Computed values

r2SCAN gives monoclinic Ca6MgAg5 (No. 10) a shortest Ca–Ag distance of 3.13 Å and a shortest Ca–Mg distance of 3.28 Å. r2SCAN+rVV10 predicts that triclinic C26H48N2O4 (No. 2) has a shortest H–O distance of 1.02 Å, a shortest C–H distance of 1.08 Å, a shortest C–O distance of 1.22 Å and a shortest C–N distance of 1.33 Å. r2SCAN gives hexagonal La3FeGaS7 (No. 173) an energy separation to the next valence band of the same spin of 0.84 eV. r2SCAN gives orthorhombic ScZr2P (No. 63) a DOS(E_F) of 0.53 per eV per atom.